Computed values

1. NaSb (space group P4/mmm, No. 123): r2SCAN+rVV10 formation energy -0.4 eV per atom [experimental value: NaSb (P21/c): formation enthalpy = -66.2 kJ/mol]